First-principles data

## RbBaPdF6 (No. 74)
DFT-r2SCAN results
me*[100]: 0.88 mₑ
electron effective mass along c: 7.8 mₑ
electron mass parallel to the b-axis: 12 mₑ

## Sr4Cu2WMoO12 (P4/m)
DFT-r2SCAN results
electron effective mass in the ab plane: 1.0 mₑ

## CeAgCl6 (No. 12)
r²SCAN+rVV10 results
electron effective mass at 7° from the normal to the ab plane: 3.6 mₑ
electron mass parallel to the b-axis: 5.2 mₑ
effective electron mass at 7° to the a direction: 22 mₑ

## Cs2LiCrI6 (No. 164)
r²SCAN+U+rVV10 results
electron effective mass in the ab plane: 1.6 mₑ

## BaAgB3S6 (No. 9)
DFT-r2SCAN results
electron mass parallel to the b-axis: 1.8 mₑ
effective electron mass at 5° to the a* axis: 2.3 mₑ
electron m* at 5° relative to the c axis: 6.3 mₑ

## RbInThCl6 (No. 163)
r²SCAN+rVV10 results
electron effective mass in the ab plane: 2.9 mₑ
electron effective mass along c: 0.86 mₑ

## Na4GaRh3S8 (R-3m)
DFT-r2SCAN results
electron effective mass in the ab plane: 0.41 mₑ
electron effective mass along c: 0.90 mₑ

## Bi3TiNbO9 (No. 107)
DFT-r2SCAN results
electron effective mass in the ab plane: 0.31 mₑ